DFT results

According to r2SCAN, MgLaIr2Ge2 (P-3m1) has a resistivity ρ at 300 K of 30 uOhm cm.
According to r2SCAN+D3(BJ), Y2H2SeS3 (Pm, #6) has a volume of 22 Å³ per atom.